Calculated properties

monoclinic Na$_3$NpO$_4$(OH)$_2$·2H$_2$O (P2$_1$/c) / DFT (r2SCAN) / bulk modulus B$_0$: 36 GPa
orthorhombic gadolinium tungsten oxide (Gd$_2$W$_3$O$_{12}$) (Pbcn) / DFT (r2SCAN) / bulk modulus B$_0$: 34 GPa
cubic Ti-V-W compound TiV$_2$W (Fm$\bar{3}$m) / DFT (r2SCAN) / bulk modulus B$_0$: 162 GPa
tetragonal Ca-Ni-Cu-Ga compound CaNiCuGa$_2$ (I$\bar{4}$m2) / DFT (r2SCAN) / bulk modulus B$_0$: 81 GPa
monoclinic palladium fluoride (PdF$_5$) (C2/c) / r2SCAN+rVV10 / bulk modulus B$_0$: 29 GPa
LiSr2(CN2)Br3 (Fd-3m) / DFT (r2SCAN) / bulk modulus B$_0$: 41 GPa
orthorhombic Li1 O4 P1 Pb1 (Pna2$_1$) / DFT (r2SCAN) / bulk modulus B$_0$: 50 GPa
tetragonal Y-Pt-In compound YPt$_4$In$_6$ (I$\bar{4}$2m) / DFT (r2SCAN) / bulk modulus B$_0$: 110 GPa
LaCu2SiP (I4mm) / DFT (r2SCAN) / bulk modulus B$_0$: 109 GPa
monoclinic barium lanthanum tungsten oxide (Ba$_2$LaWO$_6$) (C2/m) / r2SCAN+U / bulk modulus B$_0$: 131 GPa
C6H16Cl2P2Sn (P-1) / r2SCAN+rVV10 / bulk modulus B$_0$: 13 GPa
trigonal S5 Te1 Ti3 (P3m1) / r2SCAN+rVV10 / bulk modulus B$_0$: 40 GPa
Ca5Si2Bi (I4/mcm) / DFT (r2SCAN) / bulk modulus B$_0$: 42 GPa
SiP (P-3m1) / r2SCAN+rVV10 / bulk modulus B$_0$: 40 GPa
MgNiAl2 (Cmcm) / DFT (r2SCAN) / bulk modulus B$_0$: 94 GPa
tetragonal strontium ruthenium arsenide (SrRu$_2$As$_2$) (I4/mmm) / DFT (r2SCAN) / bulk modulus B$_0$: 84 GPa